Computed values

1. CsCl-type RuAl(110) with one adsorbed H atom per cell, 101 Å² surface cell: r²SCAN mean Ru-H bond length at the interface with the substrate, added-atom bonds only 1.79 Å